First-principles data

When SrSn(010) on a SrGeO₃(11-1) substrate is calculated with r²SCAN+rVV10, the shortest interatomic distance across the interface is 2.33 Å and the interface dipole Δ is -0.921 eV. We ran r²SCAN+rVV10 on Ca(100) on a PtGe(001) substrate and found that its ideal work of separation is 2.88 J m⁻², its shortest interatomic distance across the interface is 2.83 Å and its work function of Ca minus that of PtGe is -1.90 eV. When the Y₃TaO₇(110)/cubic ZrO₂(111) heterojunction is calculated with r²SCAN+rVV10 with HSE06 band edges, the valence-band offset (Y₃TaO₇ minus ZrO₂) is 0.315 eV and the conduction-band offset (Y₃TaO₇ minus ZrO₂) is 0.385 eV. We ran r²SCAN with HSE06 band edges on a Pt₂Ge contact to ZnTe(001) (remark: this method failed a lab check: a barrier's change between two contacts on one III–V crystal; this method failed a lab check: a barrier's change between two nitrides or other such compounds on Si or Ge) and found that its electron barrier height is 1.26 eV and its hole barrier height is 0.700 eV. We ran HSE06 with r²SCAN's spin-orbit shift on monolayer PtSeS stacked on monolayer WSeTe (remark: unreliable, as it has next to no gap) and found that its calculated E_g(WSeTe) is 1.49 eV and its calculated E_g(PtSeS) is 2.11 eV. We ran r²SCAN+rVV10 on GaSb(110) on an Y₂O₃(110) substrate and found that its ideal work of separation is 0.554 J m⁻², its shortest interatomic distance across the interface is 1.88 Å and its interface dipole Δ is 1.38 eV. When monolayer MgPSe₃ stacked on monolayer WSe₂ is calculated with r²SCAN+rVV10 with HSE06 band edges, the conduction-band offset (MgPSe₃ minus WSe₂) is -0.0533 eV. When C2/c SrGeO3(10-1) on Pnma GeSe(100) is calculated with r²SCAN+rVV10, the ideal work of separation is 0.350 J m⁻², the shortest interatomic distance across the interface is 2.05 Å and the interface dipole Δ is -0.536 eV. We ran r²SCAN+rVV10 on CuTe(001) on a trigonal La₂O₃(0001) substrate (remark: this method failed a lab check: work of separation) and found that its ideal work of separation is 0.327 J m⁻². When GaO₂H(100) on an InS(010) substrate is calculated with r²SCAN+rVV10, the ideal work of separation is 0.765 J m⁻², the shortest interatomic distance across the interface is 2.24 Å and the interface dipole Δ is -1.19 eV. We ran r²SCAN+rVV10 on BaZrO₃(110) on a tetragonal PbTiO₃(100) substrate and found that its ideal work of separation is 2.04 J m⁻², its shortest interatomic distance across the interface is 1.84 Å and its interface dipole Δ is 0.328 eV. When the Sr₂ZnN₂(110)/CuGaSe₂(101) heterojunction is calculated with r²SCAN+rVV10 with HSE06 band edges, the valence-band offset (Sr₂ZnN₂ minus CuGaSe₂) is -0.476 eV and the conduction-band offset (Sr₂ZnN₂ minus CuGaSe₂) is -0.219 eV. We ran r²SCAN+rVV10 on Zr₂Ni(101) on an As₂O₅(101) substrate (remark: this method failed a lab check: work of separation) and found that its ideal work of separation is 6.31 J m⁻². We ran r²SCAN+rVV10 on ThIr₅(10-10) on a MgGeP₂(101) substrate (remark: this method failed a lab check: work of separation) and found that its ideal work of separation is 2.96 J m⁻². When Cmcm ZrSi2(010) on Fm-3m ZrO2(111) is calculated with r²SCAN+rVV10 with HSE06 band edges (remark: this method failed a lab check: a barrier's change between two metals on one substrate), the electron barrier height is 1.60 eV and the hole barrier height is 3.39 eV. We ran r²SCAN+rVV10 with HSE06 band edges on WB₂(0001) on AlF₃(01-12) (remark: this method failed a lab check: a barrier's change between two metals on one substrate) and found that its electron barrier height is 2.65 eV and its hole barrier height is 8.10 eV. When P-3m1 CaZn2P2(0001) on Pmc21 ScAlN2(010) [wurtzite (10-10)] is calculated with r²SCAN+rVV10, the ideal work of separation is 1.84 J m⁻², the shortest interatomic distance across the interface is 1.93 Å and the interface dipole Δ is 1.82 eV. When P21/c Pd7Se2(100) on I4/mcm FeSn2(110) is calculated with r²SCAN+rVV10, the ideal work of separation is 2.61 J m⁻², the shortest interatomic distance across the interface is 2.52 Å and the work function of Pd₇Se₂ minus that of FeSn₂ is 0.561 eV. When InSb(110) on a CuInTe₂(110) substrate is calculated with r²SCAN+rVV10, the ideal work of separation is 0.992 J m⁻², the shortest interatomic distance across the interface is 2.52 Å and the interface dipole Δ is -0.186 eV. We ran r²SCAN+rVV10 on C2/c NdNbO4(22-1) on Cmcm La3TaO7(110) and found that its ideal work of separation is 1.53 J m⁻², its shortest interatomic distance across the interface is 2.35 Å and its interface dipole Δ is 1.17 eV. When Zr(10-10) on HfO₂(010) [Pbca], coincidence cell 3 is calculated with r²SCAN+rVV10 with HSE06 band edges (remark: this method failed a lab check: a barrier's change between two metals on one substrate), the electron barrier height is 1.21 eV and the hole barrier height is 4.80 eV. We ran r²SCAN+rVV10 on Fm-3m SnTe(110) on P42/mnm SnO2(110), fit 2 and found that its ideal work of separation is 0.814 J m⁻², its shortest interatomic distance across the interface is 2.12 Å and its interface dipole Δ is -1.27 eV. When Cu₃Au(111) on LiNbO₃(11−20) is calculated with r²SCAN+rVV10 (remark: this method failed a lab check: a work of adhesion's change between two substrates), the ideal work of separation is 0.900 J m⁻², the work of adhesion (lesser of the work of separation and twice the metal surface energy) is 0.901 J m⁻² and the contact angle θ is 117 degrees. When NiSi₂(110) on a TiN(100) substrate, coincidence cell 2 is calculated with r²SCAN+rVV10, the ideal work of separation is 1.41 J m⁻², the shortest interatomic distance across the interface is 2.60 Å and the work function of NiSi₂ minus that of TiN is 1.86 eV.